First-principles data

* w-AlN, B–Li complex (B$_{\mathrm{Al}}$–Li$_{\mathrm{Al}}$), charge 0, spin 1, about C1 symmetry, nucleus: Al with 4 N at 1.87 to 1.91 Å, 4.57 Å from the atom with the most spin: DD-PBE0 on HSE06 geometries (remark: the isotropic part lacks core polarization) isotropic ²⁷Al hyperfine coupling a -12.8 MHz, axial ²⁷Al hyperfine coupling b (A∥ = a + 2b) 0.48 MHz
* alpha-Al$_{2}$O$_{3}$, vanadium incorporated on the Al sublattice, charge 0, spin 1, about C3 symmetry, nucleus: Al with 6 O at 1.85 to 1.99 Å, 2.69 Å from the atom with the most spin: r²SCAN on HSE06 geometries (remark: the isotropic part lacks core polarization) isotropic ²⁷Al hyperfine coupling a -0.96 MHz, axial ²⁷Al hyperfine coupling b (A∥ = a + 2b) 0.83 MHz